m-HfO2, tungsten at an interstitial site (W(i)) | r2SCAN with HSE06 band edges (remark: a lower state may be missing; spin-orbit coupling matters here, and is left out; less sure for a partly filled d or f shell; a charge may not be stable; the host's gap may be too narrow) | acceptor level (0/−) above Ev: 4.96 eV | acceptor level (0/−) below Ec: 0.73 eV | double acceptor level (−/2−) above Ev: 5.01 eV | double acceptor level (−/2−) below Ec: 0.68 eV
cubic BP, platinum replacing boron (Pt(B)) | DD-RSH-CAM (remark: spin-orbit coupling matters here, and is left out; less sure for a partly filled d or f shell) | donor level (+/0) above Ev: 0.83 eV | donor level (+/0) below Ec: 1.12 eV | acceptor level (0/−) above Ev: 1.59 eV | acceptor level (0/−) below Ec: 0.36 eV
Ga7AlAs8 [F-43m], interstitial O, an ordered alloy | HSE06 (remark: a lower state may be missing; spin-orbit coupling matters here, and is left out; a charge may not be stable; this method missed its lab check) | transition level (0/2−) above Ev: 1.37 eV | transition level (0/2−) below Ec: 0.11 eV
zircon-type HfSiO4, bismuth replacing hafnium (Bi(Hf)), total magnetization (μB): 1 for q = 0, 0 for q = -1 | DD-r2SCAN | acceptor level (0/−) above Ev: 2.71 eV | acceptor level (0/−) below Ec: 5.87 eV
4H-SiC, aluminum-aluminum pair (Al(Si)–Al(Si)), Si_k–Si_k site pair, M(q = 0) = 2 μ_B, M(q = -1) = 1 μ_B, with the q = -1 state metastable | HISS (remark: the spin is unsure; this method missed its lab check) | acceptor level (0/−) above Ev: 0.12 eV | acceptor level (0/−) below Ec: 3.56 eV
additional cobalt atom in the amorphous Si4O5N2 matrix, energetically preferred site of each cell, arithmetic mean over cells | r²SCAN (remark: not checked against measurements; a learned potential made the glass; charge or spin leaves the guest in some cells; inside a band) | triple donor level (3+/2+) above Ev: -1.16 eV
bixbyite In2O3 [Ia-3, cubic], gallium-vacancy pair (Ga(In)–Vac(In)), at In sites with 6 O neighbors (average 2.19 Å) and 6 O neighbors (average 2.19 Å), spin moment 1 μB in the 0 charge state and 0 μB in the -1 charge state | r²SCAN (remark: this method missed its lab check) | acceptor level (0/−) above Ev: 1.40 eV | acceptor level (0/−) below Ec: 0.27 eV
ferroelectric TaLiO3, cerium replacing tantalum (Ce(Ta)) | DD-RSH-CAM (remark: less sure for a partly filled d or f shell; not checked against measurements) | transition level (3+/+) above Ev: 1.96 eV | transition level (3+/+) below Ec: 4.58 eV | transition level (+/−) above Ev: 2.00 eV | transition level (+/−) below Ec: 4.54 eV | double acceptor level (−/2−) above Ev: 5.01 eV | double acceptor level (−/2−) below Ec: 1.53 eV
1T-HfS2 [P-3m1], Bi on S's site | HSE06 (remark: spin-orbit coupling matters here, and is left out; a charge may not be stable; not checked against measurements) | transition level (4+/3+) above Ev: 0.49 eV | transition level (4+/3+) below Ec: 1.38 eV | donor level (+/0) above Ev: 1.26 eV | donor level (+/0) below Ec: 0.61 eV | acceptor level (0/−) above Ev: 1.35 eV | acceptor level (0/−) below Ec: 0.51 eV
diamond (C), boron at an interstitial site (B(i)), overall spin moment 0 μB when the defect charge is -1, 1 μB when it is -2, metastable arrangement when it is -1 | HSE06 (remark: the same atoms are lower as another defect) | double acceptor level (−/2−) above Ev: 4.94 eV | double acceptor level (−/2−) below Ec: 0.36 eV
hafnium zirconium oxide HfZrO4 [Pc, monoclinic], nitrogen at an interstitial site (N(i)), total magnetization (μB): 1 for q = -2, 0 for q = -3 | HISS (remark: one charge is never the lowest (negative U); the same atoms are lower as another defect; this method missed its lab check) | triple acceptor level (2−/3−) above Ev: 3.40 eV | triple acceptor level (2−/3−) below Ec: 3.10 eV
lead zirconium titanium oxide Pb2ZrTiO6 [R3m, rhombohedral], chromium at an interstitial site (Cr(i)) | HSE06 (remark: a lower state may be missing; less sure for a partly filled d or f shell; the host's gap is unsure; this method missed its lab check) | double donor level (2+/+) above Ev: 2.99 eV | double donor level (2+/+) below Ec: 0.93 eV
magnesium zinc oxide MgZnO2 [Pmc21, orthorhombic], palladium replacing zinc (Pd(Zn)), chemically ordered alloy | HSE06 (remark: less sure for a partly filled d or f shell; the host's gap may be too narrow) | double donor level (2+/+) above Ev: 0.49 eV | double donor level (2+/+) below Ec: 3.37 eV | donor level (+/0) above Ev: 1.54 eV | donor level (+/0) below Ec: 2.32 eV | acceptor level (0/−) above Ev: 3.05 eV | acceptor level (0/−) below Ec: 0.81 eV
cuprite Cu2O, chlorine-chlorine pair (Cl(O)–Cl(O)), lowest-energy configuration for each charge state | DD-r2SCAN (remark: not checked against measurements) | acceptor level (0/−) above Ev: 1.11 eV | d(ET − EV)/dp, 0/-1 level: -2 meV/GPa | pressure coefficient of the (0/-1) transition level relative to the conduction band, as depth below the CBM: 23 meV/GPa
corundum (Al2O3), arsenic replacing oxygen (As(O)), total magnetization (μB): 0 for q = +5, 1 for q = +4 | DD-r2SCAN (remark: it has rearranged away from the named sites; an unsure charge correction) | transition level (5+/4+) above Ev: 3.05 eV | transition level (5+/4+) below Ec: 7.10 eV
α-quartz SiO2 [P3221, trigonal], zirconium-fluorine pair (Zr(Si)–F(i)), lowest-energy configuration for each charge state | r²SCAN (remark: not checked against measurements) | acceptor level (0/−) above Ev: 1.20 eV | d(ET − EV)/dp, 0/-1 level: 90 meV/GPa | pressure coefficient of the (0/-1) transition level relative to the conduction band, as depth below the CBM: 3 meV/GPa